Relaxed structures from a DFT study of an ordered monolayer of the thiol C12H23F3S (R-SH → RS* + H*, R = 12,12,12-trifluorododecyl, H* on a surface anion) on bare wurtzite ZnO(10-10)

They can include metastable forms, forms that only their symmetry keeps from distorting, and reference structures, such as a clean host or a free molecule. Many lattices were held, and may come from another functional. Learned potentials proposed many of the starting structures, and made any amorphous part.

A slab (24 C, 6 F, 46 H, 40 O, 2 S and 40 Zn atoms), relaxed in rev-vdW-DF2 with the first 40 atoms held:
158
Lattice="-12.9026 5.1962 0 -3.2257 -5.1962 0 0 0 48" pbc="T T F"
O -8.066 -3.225 1
O -4.84 -3.225 1
O -14.517 1.971 1
O -11.291 1.972 1
O -8.066 1.972 1
Zn -14.521 0.163 1.344
Zn -11.295 0.163 1.344
Zn -8.07 0.163 1.344
Zn -4.844 0.163 1.344
Zn -1.618 0.163 1.344
Zn -6.453 -2.618 1.815
Zn -3.227 -2.618 1.815
Zn -12.904 2.578 1.815
Zn -9.678 2.578 1.815
Zn -6.453 2.578 1.815
O -12.908 -0.656 1.964
O -9.682 -0.656 1.964
O -6.457 -0.656 1.964
O -3.231 -0.656 1.964
O -12.908 4.541 1.964
O -6.449 -3.256 3.765
O -3.223 -3.256 3.765
O -12.9 1.941 3.765
O -9.674 1.941 3.765
O -6.449 1.941 3.765
Zn -12.903 -0.017 3.878
Zn -9.678 -0.017 3.878
Zn -6.452 -0.017 3.878
Zn -3.227 -0.017 3.878
Zn -12.903 5.179 3.878
Zn -8.061 -2.64 4.675
Zn -4.836 -2.64 4.675
Zn -14.513 2.556 4.675
Zn -11.287 2.556 4.675
Zn -8.061 2.556 4.675
O -11.29 -0.666 4.758
O -8.065 -0.666 4.758
O -4.839 -0.666 4.758
O -1.613 -0.666 4.758
O -11.29 4.53 4.758
O -4.839 -3.283 6.572
O -8.091 -3.232 6.596
Zn -11.272 -0.022 6.644
Zn -4.823 -0.011 6.642
O -8.019 1.934 6.582
O -14.514 1.963 6.64
O -11.298 1.959 6.579
Zn -1.608 -0.077 6.667
Zn -14.53 -0.028 6.664
Zn -8.07 -0.045 6.651
Zn -6.45 -2.594 7.49
Zn -9.649 2.591 7.474
Zn -3.271 -2.703 7.604
O -9.685 -0.706 7.582
O -3.242 -0.717 7.585
O -12.886 -0.621 7.599
O -6.43 -0.605 7.623
Zn -12.872 2.569 7.595
Zn -6.454 2.509 7.666
O -12.901 4.557 7.662
O -6.471 -3.266 9.312
O -9.632 1.906 9.286
Zn -9.583 -0.061 9.443
Zn -3.132 -0.02 9.426
Zn -12.988 -0.058 9.498
Zn -6.523 -0.006 9.518
O -12.85 1.924 9.543
O -3.312 -3.255 9.585
O -6.459 1.986 9.661
Zn -12.889 5.114 9.654
Zn -1.616 -2.505 10.165
O -11.268 -0.7 10.449
O -4.806 -0.683 10.432
Zn -11.158 2.567 10.419
Zn -4.971 -2.754 10.536
Zn -7.963 -2.571 10.495
O -1.653 -0.654 10.488
O -8.065 -0.643 10.452
O -11.27 4.493 10.466
Zn -8.181 2.434 10.561
H -11.207 -0.288 11.339
H -4.721 -0.304 11.333
S -6.473 -3.139 12.321
S -9.764 1.894 12.278
H -6.43 -0.716 12.581
H -10.562 4.162 12.658
H -12.594 1.745 12.827
H -8.767 -1.371 12.923
H -13.212 3.394 13.089
C -6.658 -1.554 13.256
C -10.274 3.333 13.325
H -15.111 0.839 13.477
C -12.756 2.522 13.6
H -2.725 -2.701 13.848
C -8.077 -1.393 13.789
H -9.4 3.634 13.925
H -5.916 -1.573 14.074
H -7.308 2.517 14.107
C -11.42 2.916 14.245
H -8.163 -0.393 14.253
C -15.118 1.608 14.276
H -1.226 -0.102 14.418
H -4.992 1.732 14.385
C -13.688 1.968 14.682
C -8.5 -2.471 14.782
H -5.031 -3.703 14.871
H -11.081 2.07 14.866
H -11.605 3.75 14.948
C -10.001 -2.464 15.055
H -13.212 1.065 15.115
C -4.427 -4.556 15.238
H -9.151 1.346 15.292
H -10.322 -1.452 15.368
C -2.99 -4.103 15.494
H -3.39 -1.109 15.522
H -13.734 2.698 15.514
H -7.944 -2.346 15.731
H -6.824 0.716 15.798
H -15.329 0.252 15.943
H -3.894 0.52 15.986
C -7.202 1.71 16.107
H -2.99 -3.318 16.274
C -3.307 -0.352 16.327
C -8.716 1.634 16.268
H -11.112 0.252 16.387
C -1.843 0.049 16.497
H -9.111 2.646 16.485
H -5.326 -2.288 16.698
H -1.261 -0.833 16.82
H -5.966 -0.646 16.923
H -8.815 -0.35 17.149
H -6.718 1.94 17.076
H -4.981 -4.428 17.332
C -9.218 0.664 17.338
C -5.338 -1.425 17.383
H -13.217 -0.588 17.424
C -10.747 0.616 17.367
H -11.14 1.644 17.461
C -3.921 -0.9 17.62
H -3.289 -1.712 18.023
F -12.255 3.593 18.236
F -7.289 -2.406 18.339
H -8.828 0.962 18.331
H -10.981 -1.289 18.378
C -12.881 -0.237 18.417
H -3.939 -0.104 18.384
C -11.352 -0.25 18.469
H -13.245 0.8 18.523
C -6.056 -1.859 18.633
F -5.372 -2.81 19.339
H -9.942 3.038 19.414
C -11.789 4.06 19.447
F -6.29 -0.819 19.49
H -11.012 0.113 19.458
C -10.284 4.084 19.502
F -15.571 0.099 19.62
F -12.325 3.239 20.403
H -13.231 -0.757 20.508

A slab (24 C, 6 F, 46 H, 40 O, 2 S and 40 Zn atoms), relaxed in rev-vdW-DF2 with the first 40 atoms held:
158
Lattice="3.2257 10.3924 0 -6.4513 5.1962 0 0 0 48" pbc="T T F"
O -1.615 1.972 1
O -4.84 7.168 1
O -1.615 7.168 1
O 1.611 7.168 1
O -1.615 12.364 1
Zn -4.844 5.359 1.344
Zn -1.618 5.359 1.344
Zn 1.607 5.359 1.344
Zn -1.618 10.555 1.344
Zn 1.607 10.555 1.344
Zn -0.001 2.578 1.815
Zn -3.227 7.774 1.815
Zn -0.001 7.774 1.815
Zn -3.227 12.97 1.815
Zn -0.001 12.97 1.815
O -3.231 4.541 1.964
O -0.005 4.541 1.964
O -3.231 9.737 1.964
O -0.005 9.737 1.964
O -3.231 14.933 1.964
O 0.003 1.941 3.765
O -3.223 7.137 3.765
O 0.003 7.137 3.765
O -3.223 12.333 3.765
O 0.003 12.333 3.765
Zn -3.227 5.179 3.878
Zn -0.001 5.179 3.878
Zn -3.227 10.376 3.878
Zn -0.001 10.376 3.878
Zn -3.227 15.572 3.878
Zn -1.61 2.556 4.675
Zn -4.836 7.752 4.675
Zn -1.61 7.752 4.675
Zn 1.616 7.752 4.675
Zn -1.61 12.948 4.675
O -4.839 4.53 4.758
O -1.613 4.53 4.758
O -4.839 9.726 4.758
O -1.613 9.726 4.758
O 1.612 9.726 4.758
O -1.6 1.929 6.569
Zn -1.592 5.151 6.649
O -1.623 7.131 6.579
O 1.642 7.127 6.61
O -4.871 7.165 6.632
Zn -1.626 10.364 6.65
O -1.637 12.339 6.574
Zn -4.872 5.172 6.661
Zn -4.836 10.334 6.665
Zn 1.621 10.338 6.659
Zn -0.007 7.719 7.528
Zn 0 12.98 7.48
Zn -0.058 2.52 7.632
O -0.002 4.515 7.635
O -3.222 4.57 7.572
Zn -3.215 7.748 7.557
O -3.217 9.737 7.644
O -0.016 9.695 7.562
Zn -3.197 12.963 7.602
O -3.237 14.948 7.658
O -0.009 12.32 9.295
O -0.006 7.103 9.433
Zn 0.078 10.379 9.414
Zn -3.314 5.137 9.472
Zn 0.058 5.123 9.537
O -3.207 7.138 9.475
Zn -3.299 10.354 9.543
O -3.173 12.323 9.546
O -0.137 1.956 9.607
Zn -3.241 15.526 9.65
Zn -4.873 7.847 10.16
Zn 1.608 7.901 10.15
O -4.836 4.533 10.44
O -1.633 4.471 10.439
O -1.586 9.688 10.417
Zn -1.583 7.64 10.546
O -4.836 9.704 10.506
O 1.552 9.742 10.479
Zn -1.515 12.995 10.469
Zn -1.809 2.447 10.613
H -1.642 4.977 11.313
H -1.489 10.04 11.329
S -0.173 12.331 12.33
H -3.619 4.334 12.599
S -1.387 6.71 12.582
H -3.114 9.244 12.611
H -3.821 6.846 12.662
H -2.705 13.654 12.916
C -3.798 3.48 13.267
C -3 7.202 13.312
H -5.503 5.613 13.437
C -3.132 8.698 13.573
H -4.6 11.098 13.638
H -5.296 8.714 13.688
C -2.024 13.9 13.754
H -3.099 3.537 14.114
H -2.262 9.046 14.159
H 1.913 9.988 14.188
C -5.594 4.904 14.281
H -3.089 6.64 14.258
C -4.432 9.046 14.298
H -0.662 1.993 14.474
H -2.184 13.129 14.531
C -4.574 10.538 14.594
H -0.264 5.322 14.848
H 0.431 7.72 14.78
C 2.7 10.273 14.913
H -4.829 5.207 15.022
H -3.675 10.894 15.138
H -4.49 8.475 15.246
C -0.729 1.331 15.361
C 0.627 5.666 15.407
H 0.335 11.806 15.428
C 0.477 7.151 15.728
H -1.95 3.762 15.774
H 2.594 9.594 15.78
H 0.119 1.621 16.014
H -1.665 7.115 16.001
H -0.905 9.545 16.014
C 1.191 12.01 16.101
H 0.639 5.08 16.349
H 1.374 7.507 16.265
C -2.106 3.058 16.615
C -0.769 7.451 16.56
H -1.047 13.547 16.668
H -3.427 5.511 16.855
C -0.93 8.925 16.931
H 1.089 11.316 16.954
H -3.087 8.883 17.073
H -2.35 11.306 17.223
H -1.263 3.239 17.308
C -3.416 3.397 17.327
H -0.747 6.846 17.488
H -0.066 9.245 17.543
C -2.226 9.194 17.697
C -3.508 4.864 17.752
H -5.672 4.905 17.885
H -4.979 7.295 17.968
C -2.404 10.654 18.114
H -4.585 10.633 18.157
H -0.297 13.144 18.218
F -3.848 13.202 18.266
H -2.638 5.118 18.388
C -4.801 5.185 18.502
H -2.252 8.554 18.599
C -3.742 10.875 18.825
H -1.574 10.954 18.777
C -4.9 6.666 18.872
F -0.823 1.387 19.191
C -3.947 12.291 19.294
H -4.858 4.571 19.417
H -4.004 6.995 19.425
C 0.367 1.789 19.746
H -3.833 10.229 19.714
F 1.266 7.276 19.85
F 0.252 3.143 19.969
F -3.029 12.671 20.235
F -6.006 6.39 20.973
